## Ti2AlC (space group #194), Rh incorporated on the C sublattice
optB86b-vdW on r²SCAN geometries results
remark: not checked against measurements
solution energy of Rh relative to bulk Rh and diamond: 4.77 eV

## 4H-carborundum, Al–Be complex (Al_Si–Be_Si), 4H polytype, charge 0, spin 1/2, on the hexagonal site of Si and the quasi-cubic site of Si, about Cs symmetry, nucleus: C with 3 Si at 1.86 to 1.87 Å and 1 Be at 2.10 Å, with the most spin, mean of 2 alike
DD-PBE0 on HSE06 geometries results
remark: the ground state is unsure; may be spin-contaminated
isotropic ¹³C hyperfine coupling constant: 39.0 MHz
¹³C anisotropic hyperfine parameter b (A∥ = a + 2b): 31.3 MHz
atomic spin population (Voronoi partitioning): 0.333 electrons

## elemental tin (space group #141), β-tin-type (A5) structure, tensile loading along [100] with all remaining stresses relaxed to zero
r2SCAN results
dilatation at 1% applied strain in tension: 0.3 %
dilatation at 2.5% applied strain in tension: 0.9 %
dilatation at 3.8% applied strain in tension: 1.4 %
dilatation at 4.4% applied strain in tension: 1.6 %
dilatation at 4.7% applied strain in tension: 1.6 %

## hafnium zirconate (space group #7), Y–H complex (Y_Hf–H_i), polar orthorhombic phase, Hf and Zr in alternate (001) planes, charge +1, spin 1/2, about C1 symmetry, nucleus: Y with 8 O at 2.14 to 3.06 Å and 1 H at 2.74 Å, part of the defect, 2.38 Å from the atom with the most spin
HSE06 results
atomic spin population (Voronoi partitioning): -0.001 electrons
d contribution to the site's PAW-sphere spin magnetisation: -0.002 electrons

## thermal ALD-Ir on Ir(211) (precursor: Ir(MeCp)(chd), reactant: CH3OH), doses: 10 Pa for 2 s then 100 Pa for 10 s, with 5 s purges, chd: 1,3-cyclohexadiene
a mean-field microkinetic model on optB88-vdW//rev-vdW-DF2 (worse than guessing on published processes) results
remark: this model missed its lab check; every site acts as a step edge in the model; the precursor already loosens a ligand as it lands; the model has no sink for the precursor's carbon, so any that stays limits growth; no growth of Ir, with solid C favoured; that may be false, as this functional puts deposition too far uphill; a gap in growth may be false, as a full layer can jam in the model
net number of Ir atoms deposited per unit area per cycle at 300 °C: 0.00 atoms/nm²

## baddeleyite-type hafnium dioxide, Sn–O complex (Sn_Hf–O_i), charge -1, spin 1/2, about C1 symmetry, nucleus: O with 3 Hf at 2.04 to 2.10 Å, 4.45 Å from the atom with the most spin
DD-PBE0 on HSE06 geometries results
remark: this charge is never the stable one
¹⁷O Fermi contact term: -4.84 MHz
¹⁷O dipolar hyperfine coupling T (A∥ = a_iso + 2T): -3.04 MHz
¹⁷O nuclear quadrupole coupling e²Qq/h: -0.80 MHz
atomic spin population (Voronoi partitioning): 0.017 electrons

## platinum dialuminide (space group #225), V_Al–P complex, P coordination: 4 Pt + 6 Al, vacancy E_f included, P ref.: PH3 with H2 evolved, Al ref.: pure element
PBEsol on rescaled r²SCAN geometries results
remark: not checked against measurements
dissolution energy neglecting zero-point vibrations: 0.62 eV
zero-point-corrected dissolution energy (zero-point term from r²SCAN): 0.43 eV

## pristine α-Al2O3(0001), ordered monolayer of the thiol C7H8S (R-SH → RS* + H*, R = benzyl, H* on a surface anion), 3.41 molecules per square nanometre, with 2 in the computational cell
r²SCAN+rVV10 on rev-vdW-DF2 geometries results
remark: this kind of calculation missed its lab check; such changes were mostly too negative
WF shift vs. uncoated substrate (flat-band vacuum-level step): -0.01 eV

## bare In0.5Ga0.5As(110), C atom (bonded to 2 O and C) of intact adsorbed acetic acid, coverage 0.69 per nm²
r²SCAN+rVV10 results
remark: the alloy is an ordered stand-in
d_min(C–O): 1.24 Å
maximum C–O bond length: 1.31 Å
d_C-C: 1.48 Å
height h above the top non-H atom of the adsorbate-free slab: 1.9 Å

## amorphous oxide with a metal composition of In:Ga:Zn = 10:1:1, In atom (bonded to 6 O; 2.36 Å from the defect) at an O vacancy (charge +2; the missing O was bonded to 3 In; nearest metals In at 1.8 Å, In at 2.4 Å, In at 2.5 Å, In at 3.2 Å and In at 3.3 Å)
r2SCAN results
remark: not checked against measurements; a learned potential made the glass; without the cell's charged background, about 0.2 eV higher per unit of positive charge; with the core hole its sign may differ
initial-state In 1s binding energy relative to the average for indium in the defect-free film: -0.06 eV
initial-state contribution to the In 1s binding energy shift, referenced to the same atom with no defect present: 0.38 eV

## N vacancy near the Si3N4/Al0.25Ga0.75N interface, polar faces of Al0.25Ga0.75N, 5.5 Å into the amorphous Si3N4 from interface 1, the metal face, (0001), of Al0.25Ga0.75N against Si3N4, at a site bonded to 3 Si, Fermi level at the VBM of Al0.25Ga0.75N, against N2 molecules
HSE06 results
remark: one site in one model; the defect moves or rebonds away from this site; not checked against measurements
E_f (q = +1): -0.43 eV
E_f (q = 0): 2.78 eV
E_f (q = -1): 4.68 eV

## gaseous GaMe2, name: dimethylgallium
binary-encounter-Bethe (BEB) theory on G0W0 levels//ωB97X-D3(BJ) results
remark: not checked against measurements
k_ion (Maxwellian electrons, k_BT = 2 eV): 6.4e-16 m³/s
k_ion (Maxwellian electrons, k_BT = 3 eV): 3.5e-15 m³/s
k_ion (Maxwellian electrons, k_BT = 5 eV): 1.8e-14 m³/s
k_ion (Maxwellian electrons, k_BT = 10 eV): 8e-14 m³/s

## bare Mo(110), one impact of a neutral 75 eV Ar atom, incident along the normal, aimed at a point 0.1 Å from the middle of the widest gap between the top atoms, on a line that passes 1.56 Å from Mo at the top and 1.72 Å from Mo at the top, slab at 0 K
r²SCAN+rVV10 on r²SCAN geometries results
remark: not checked against measurements; an atom ended towards the impact's periodic image; a longer run might end differently; not converged with the k-mesh; one trajectory, not a mean
total-energy difference, final state (relaxed slab, departed species at rest) minus initial state (undisturbed slab, free projectile): 3.06 eV

## (100)-oriented Si0.5Ge0.5 with a bare surface (tilted dimers, p(2×2) superstructure), Cl atom (bonded to Ta; Cl-Ta 2.25 Å) of intact adsorbed TaCl5, adsorbed at a surface density of 0.82 × 10¹⁴ per cm²
PBEsol ΔSCF on r²SCAN+rVV10 geometries results
remark: not checked against measurements; one random arrangement of the alloy; partly dissociated, with a bond stretched by over 18%; less sure, as electrons probably drifted into a level that the hole pulls down
ΔBE Cl 2p3/2 vs. gaseous TaCl5 reference averaged over 5 Cl atoms bonded to Ta: -1.37 eV

## bond-breaking step that turns adsorbed SiClI2 into adsorbed SiClI plus iodine adatom on Si/Ti-terminated Ti5Si3(0001)
RPBE//rev-vdW-DF2 results
remark: the program warned about an electronic state
barrier height from the adsorbed reactant to the transition state: 0.61 eV

## Ti(CH3)Cl3 on the Si-terminated TiSi2(111) slab (Strukturbericht C54, initial I adatom density 5.9 per nm²), in-plane cell area 1.36 nm²
rev-vdW-DF2 results
remark: an adsorbed state may be short-lived; the layer has a lower arrangement that the search missed
adsorbate Ti–C bond length: 2.04 Å
adsorbate C–H bond length: 1.10 Å
longest intra-adsorbate Ti-Cl bond length: 2.20 Å

## the aqueous oxidation of the Si-Si bond of SiH-Si at a corner of a ten-atom cage cut from silicon and capped with H, as on a (111) face (a cluster model of silicon) by H2O2 with HCl, 3 further explicit waters, etchant at 1 mol/L, its parts already together, one-step oxidation
r²SCAN-D4/SMD//B3LYP-D4 results
remark: this method missed its lab check; the change with temperature is unreliable; another saddle is lower in this method
log₁₀(k_TST/s⁻¹) per bond (80 °C, [preassociated etchant] = 1 M): -4.1

## ZrO2 (space group P21/c), (010) surface, baddeleyite structure, axes a < b < c, β = 99°, 15.7 Å slab, relaxed in the 1×1 cell, cut between atomic planes 0.08 Å apart, with O outermost on both sides
r2SCAN results
remark: may depend on the slab's thickness; the slab may have begun to change phase, so it may depend on the thickness; on a k-mesh that may miss the band edges
computed slab bandgap with surface states: 3.88 eV

## tetragonal (P42/nmc) HfO2 co-doped with 3.12 at.% Sr and 6.25 at.% Ta (cation basis), zero external stress, random alloy modelled by one Hf29Ta2SrO64 SQS
HSE06 results
remark: not checked against measurements; the tetragonal cell is distorted, and is tetragonal only on average
minimum pseudocubic lattice parameter: 5.095 Å
middle pseudocubic lattice parameter: 5.098 Å
maximum pseudocubic lattice parameter: 5.158 Å

## zinc blende gallium monophosphide (space group #216), vacancy–H complex (Va_P–H_i), charge -1, spin 1/2, about Cs symmetry, nucleus: P with 4 Ga at 2.35 to 2.39 Å, 2.39 Å from the atom with the most spin, mean of 2 alike
HSE06 results
remark: the isotropic part lacks core polarization
³¹P isotropic hyperfine interaction a_iso: 103 MHz
axial hyperfine parameter b of phosphorus-31 (with A∥ = a + 2b): 14.1 MHz

## gold dialuminide (space group #225), neutral vacant Al site, Δμ_i ≤ 0 and vacancy E_f ≥ 0 as the only bounds on the rich limits, no limits from other compounds
PBEsol on r²SCAN geometries results
remark: not checked against measurements
defect formation energy (Au-rich): 1.24 eV
defect formation energy (Al-rich): 1.92 eV

## ruthenium (0001) bearing a complete H adlayer in the fcc positions, C atom (in a molecule with no bond to the surface; bonded to 2 H and 2 C; one of 2 alike) of intact adsorbed trimethyl(pyrrolidino)silane, adsorbed at a surface density of 0.99 × 10¹⁴ per cm²
r²SCAN ΔSCF on r²SCAN+rVV10 geometries results
remark: its lab check passed, but had no case like this
C 1s binding energy (referenced to the Fermi level, calibrated to one measured line): 284.30 eV

## single C atom on free-standing monolayer 1H-MoS2 with two S vacancies, one per face, as close together as possible
HSE06-D3(BJ) on r²SCAN+rVV10 geometries results
remark: barely checked against measurements
atomic binding energy at the strongest binding site (free-atom reference, exothermic positive): 8.38 eV

## wurtzite aluminium nitride, Mg–O complex (Mg_Al–O_N), charge +1, spin 1/2, about Cs symmetry, nucleus: Al with 4 N at 1.87 to 1.91 Å, 1.91 Å from the atom with the most spin
r²SCAN on HSE06 geometries results
e²qQ/h of ²⁷Al: 4.28 MHz
atomic spin population (Voronoi partitioning): -0.001 electrons